Calculated properties

Q: What does DFT-r2SCAN give for 3R-CuRhO2 ([1-100] axis strained uniaxially by +1.6%) (remark: doubtful)?
A: The electron band mass is 0.57 mₑ.

Q: What does DFT-PBEsol give for Zr3Mo3Si2 (R32) (+1% biaxial strain in the (0001) plane)?
A: The calculated band gap Eg is 0.00 eV.

Q: What does AM05 give for Nb3VWC5 (No. 160)?
A: The mean atomic volume is 10.4 A^3/atom.

Task: estimate the PET-OMat-S (machine-learned potential) result for Ir3CuAl12 (No. 25).
Answer: E_form -0.48 eV/atom

Q: What does GW (G₀W₀@PBE) give for wurtzite ZnO (P63mc) (+2% uniaxial strain along [1-100])?
A: The calculated band gap Eg is 1.99 eV.
In experiments on unstrained ZnO (wurtzite, P63mc), the band gap is 3.37 eV.

Q: What does DFT-r2SCAN give for Pt6AgIn (No. 123) (biaxial ε∥ = -1%, (110) plane)?
A: The lattice strain Δd/d0 of the (110) planes is 1.346 %.

Q: What does PET-OMat-S (machine-learned potential) give for HfNbAs4 (No. 8)?
A: The E_form is -0.55 eV/atom.

Task: estimate the optB88-vdW result for GaBNSb (No. 160).
Answer: density of states within about 0.2 eV of the Fermi energy 0.220 states/eV per atom